DFT results

Compound	System	Method	Remark	Energy change on dissociation at 0 K [eV]
gas-phase dissociation WCp(CO)⁺ → WCp⁺ + CO	-	ωB97M-V//ωB97X-D3(BJ)	not checked against measurements; a ground state's spin is unsure	2.03
gas-phase dissociation GeMe2Br2⁻ → GeMe2Br + Br⁻	-	ωB97M-V//ωB97X-D3(BJ)	not checked against measurements	1.27
F⁺ elimination from WO2F2⁺ in vacuum to yield WO2F	-	ωB97M-V//ωB97X-D3(BJ)	not checked against measurements	11.55
gas-phase dissociation GaMeF2⁺ → GaF2⁺ + CH3	-	ωB97M-V//ωB97X-D3(BJ)	not checked against measurements	1.48
gas-phase reaction SnHI3⁻ → SnHI2⁻ + I	-	ωB97M-V//ωB97X-D3(BJ)	not checked against measurements	1.31
MnI(CO)2⁻(g) → Mn(CO)2(g) + I⁻(g)	-	ωB97M-V//ωB97X-D3(BJ)	not checked against measurements; spin-contaminated	2.00
gas-phase dissociation n-C3F7I⁻ → CF2ICF2⁻ (as loosely held pieces) + CF3	parent molecule: heptafluoro-1-iodopropane	ωB97M-V//ωB97X-D3(BJ)	not checked against measurements	2.21
gas-phase dissociation Zr(SH)3⁻ (rearranged) → Zr(SH)2⁻ + SH	-	ωB97M-V//ωB97X-D3(BJ)	not checked against measurements	5.79
the gas-phase dissociation Cu(acac)(PF3)⁻ → Cu(acac)⁻ + PF3	acac: acetylacetonato	ωB97M-V//ωB97X-D3(BJ)	not checked against measurements	1.29
the gas-phase dissociation InMe2(OAc)⁻ (rearranged) → InMe2 + OAc⁻	-	ωB97M-V//ωB97X-D3(BJ)	not checked against measurements	1.64
gas-phase dissociation Ru(EtCp)Me(CO)⁺ → Ru(EtCp)(CO) + CH3⁺	-	ωB97M-V//ωB97X-D3(BJ)	not checked against measurements	5.20
the gas-phase dissociation RuCp(CO)2⁻ → Ru(CO)2 + Cp⁻	-	ωB97M-V//ωB97X-D3(BJ)	not checked against measurements	4.10
OH⁻ loss from ZrCl2(OH)⁻ to form ZrCl2 in the gas phase	-	ωB97M-V//ωB97X-D3(BJ)	not checked against measurements	5.00
gas-phase dissociation Mo(PhEt)(CO)⁺ → Mo(PhEt) + CO⁺	PhEt: ethylbenzene	ωB97M-V//ωB97X-D3(BJ)	not checked against measurements	9.94
F⁺ elimination from SiF(NH3)⁺ in vacuum to yield Si(NH3)	-	ωB97M-V//ωB97X-D3(BJ)	not checked against measurements	17.62
gas-phase dissociation Hf(OEt)2⁻ → Hf(OEt) + OEt⁻	-	ωB97M-V//ωB97X-D3(BJ)	not checked against measurements	3.65